Computed values

An In atom (bonded to 6 O; 3.69 Å from the defect) at an O vacancy holding one H (charge -1; as H on metal; the missing O was bonded to 1 In, 1 Ga and 1 Zn; nearest metals In at 1.5 Å, Ga at 1.6 Å, Ga at 2.6 Å, Ga at 3.5 Å and Ga at 3.6 Å) in amorphous InGaZnO4 was studied in DFT-r2SCAN (remark: such values missed their lab check, which had only other elements; a learned potential made the glass; the structure isn't a minimum in HSE06; metals trap two of the electrons, and in HSE06 such forms are almost never as stable as charge +1), where its quadrupole coupling C_Q of ¹¹⁵In equals -107 MHz and its field-gradient asymmetry η equals 0.35.
gaseous Ir(CO)(NO)⁺ (doublet, cation of: carbonyl(nitrosyl)iridium) was studied in ωB97X-D3(BJ), where its Hirshfeld charge on the Ir atom equals 0.48 e, its Hirshfeld charge on the carbonyl ligand equals 0.23 e, its Hirshfeld charge on the nitrosyl ligand equals 0.29 e, its Hirshfeld spin population on the Ir atom equals 1.20, its Hirshfeld spin population on the carbonyl ligand equals 0.03 and its Hirshfeld spin population on the nitrosyl ligand equals -0.23.
Within RPBE on rescaled r²SCAN geometries, C trapped at a vacancy of Cu in tetragonal Al2Cu in I4/mcm, tetragonal (nearest neighbors of C: 5 Al) (remark: not checked against measurements) is found to have a binding energy of interstitial C to the vacancy (positive if they attract, without zero-point energy) of 0.30 eV and a binding energy of interstitial C to the vacancy (positive if they attract, with zero-point energy from r2SCAN) of 0.30 eV.
Within DFT-r2SCAN, antipolar orthorhombic (Pbca) Hf0.5Zr0.5O2 where Y occupies 6.25% of the cation sites and the O sublattice has 1.56% compensating and 3.12% uncompensated vacancies (stress-free, Hf15Zr15Y2O61 SQS supercell, one configuration) (remark: not checked against measurements) is found to have a shortest edge of the pseudocubic cell of 5.049 Å, a middle edge of the pseudocubic cell of 5.087 Å and a longest edge of the pseudocubic cell of 5.260 Å.
Within transition-state theory on rev-vdW-DF2//r²SCAN+rVV10, the reaction O-H* + RuO4 → O-RuO3(OH)* on Cu2O(100) with 5.6 bridging OH per nm² (a model of copper's native oxide) (1.43 nm² cell, gas at 10 Pa) (remark: this method missed its lab check on sticking probabilities; a lower path may exist; a structure isn't fully relaxed; its electronic state is in doubt; the path was followed in a higher electronic state) is found to have a log10 of the reverse rate constant in s⁻¹ (250 °C) of 8.3.
Within PBEsol on rescaled r²SCAN geometries, a free-standing 0.82 nm thick (111) film of cubic CoSi2 in Fm-3m, cubic (8 atomic planes, both surfaces truncated at the Si plane 1.53 Å above the next Si plane, current in the [1-21] direction at 300 K) (remark: not checked against measurements) is found to have a ballistic conductance per width (Fermi level shifted by -0.2 eV) of 8.47 G₀/nm, a ballistic conductance per width (Fermi level shifted by -0.1 eV) of 7.65 G₀/nm, a ballistic conductance per width (Fermi level shifted by +0.1 eV) of 7.31 G₀/nm and a ballistic conductance per width (Fermi level shifted by +0.2 eV) of 7.56 G₀/nm.
Within transition-state theory on r²SCAN+rVV10 (no better than guessing on published processes), the initial uptake of dichlorobis(cyclopentadienyl)hafnium after the inhibitor bis(dimethylamino)dimethylsilane (100 Pa; a full layer wherever it stays) on bare ruthenium(0001) versus amorphous HfO2, OH coverage 6.7 nm⁻² (precursor pressure of 10 Pa) (remark: this method missed its lab check on sticking probabilities; first steps on ideal surfaces, not a film's selectivity; one patch of a glass that a learned potential made; the limits are for a further step that takes 1 s or no time; this approach missed its lab check on selectivity; uptake on HfO2 is rough; uptake on Ru(0001) is rough) is found to have a lower limit of log10 of the uptake rate on Ru(0001) over that on HfO2 (150 °C) of 3.0, a lower limit of log10 of the uptake rate on Ru(0001) over that on HfO2 (250 °C) of 1.9, a lower limit of log10 of the uptake rate on Ru(0001) over that on HfO2 (350 °C) of 1.1, a upper limit of log10 of the uptake rate on Ru(0001) over that on HfO2 (150 °C) of 5.7, a upper limit of log10 of the uptake rate on Ru(0001) over that on HfO2 (250 °C) of 3.9 and a upper limit of log10 of the uptake rate on Ru(0001) over that on HfO2 (350 °C) of 2.7.
The reaction O-Hf(NEtMe)3* + H2 → O-HfH(NEtMe)2* + HNEtMe (co-reactant's ligand exchange; following O-H* + Hf(NEtMe)4 → O-Hf(NEtMe)3* + HNEtMe; the grafted Hf is bonded to one O and one OH of the surface) on α-cristobalite SiO2(101) with 4.9 single silanols per nm² (1.63 nm² cell) was studied in ωB97M-V//r²SCAN+rVV10 (remark: not checked against measurements), where its adsorption energy before reaction (negative if bound) equals -0.10 eV, its reaction energy (from the separated reactants to the separated products) equals 1.06 eV, its reaction energy (from the separated reactants to the separated products, at the best site found) equals 0.92 eV, its reaction energy (from the separated reactants to the adsorbed products, before desorption) equals 0.46 eV and its desorption energy of the gaseous product equals 0.60 eV.
A Fe interstitial in diamond-cubic Ge in Fd-3m, cubic was studied in r²SCAN with HSE06 band edges (remark: an unsure finite-size correction; a lower state may be missing; spin-orbit coupling matters here, and is left out; less sure for a partly filled d or f shell; this method missed its lab check), where its transition level above valence band (+1/0) equals 0.46 eV and its transition level below conduction band (+1/0) equals 0.30 eV.
A C atom (in CHO2, which has no bond to the surface; bonded to H and 2 O) of reacted HCOOH (split into CHO2 (with no bond to the surface) and H (on N)) on AlN(0001) with 75% NH2 and 25% NH3 on the top-layer Al sites (areal coverage of 1.00 per square nanometer) was studied in r²SCAN ΔSCF on r²SCAN+rVV10 geometries (remark: its lab check passed, but had no case like this; the slab has an unscreened polarization field; the slab's own field lowers the top's lines by roughly 0.55 eV against the substrate's; other products may be lower), where its core-level C 1s binding energy (from the vacuum level of the adsorbate-free surface, calibrated to one measured line) equals 291.65 eV.
Within ωB97M-V//r²SCAN+rVV10, the reaction O-MoO2Cl* + H2O → O-MoO2(OH)* + HCl (co-reactant's ligand exchange; following O-H* + MoO2Cl2 → O-MoO2Cl* + HCl; the grafted Mo is bonded to two O of the surface) on hydroxylated monoclinic HfO2(-111) surface with terminal and bridging OH densities of 2.3 and 2.3 nm⁻², respectively (1.31 nm² slab cell) (remark: r2SCAN+rVV10 missed its lab check on barriers; a higher saddle may lie on the way; the barrier may be largely the molecule's release from another site) is found to have an activation barrier (from the adsorbed state) of 1.81 eV, a transition-state energy (relative to the separated reactants) of 0.39 eV and a reverse barrier (from the adsorbed products) of 0.41 eV.
Within HISS, a Ga vacancy defect in β-Ga2O3 in C2/m, monoclinic (4-fold O-coordinated Ga site, mean distance 1.84 Å, total magnetic moment 1 μB for q = -2 and 0 μB for q = -3, metastable configuration for q = -3) (remark: one charge is never the lowest (negative U); an unsure charge correction; the host also self-traps holes; from an extrapolated curve; such barriers missed their lab check, and real ones can be far lower) is found to have a classical capture barrier from the configuration-coordinate curves (hole capture at charge -3) of 0.58 eV.